First-principles data

Crystal  Space group  Theory  Result
NiTi₂Te₄  C2/m, #12  r2SCAN meta-GGA  occupation n_3d per Ni atom 8.9; occupied Ni 3d band center relative to the Fermi level -2.06 eV; occupation n_3d per Ti atom 2.9; occupied Ti 3d band center relative to the Fermi level -2.24 eV; occupation n_5s per Te atom 1.8; occupied Te 5s band center relative to the Fermi level -11.84 eV
Zr5Ru4In  P4/mmm  r2SCAN meta-GGA  occupation n_5p per In atom 2.3; occupied In 5p band center relative to the Fermi level -2.89 eV